## V2CGe (space group C2/m)
SevenNet-0 (machine-learned potential) results
remark: doubtful
volume: 12.0 Å³/atom

## indium aluminum gallium selenide (In2AlGaSe4) (space group I-42m, No. 121)
GGA-PBEsol results
volume: 24.8 Å³/atom

## Ti3MoCuNi (space group I4/mmm)
EAM (force field) results
volume: 15.2 Å³/atom

## Sr4GeSI2 (space group P2/m, No. 10)
PBE0 results
volume: 35.8 Å³/atom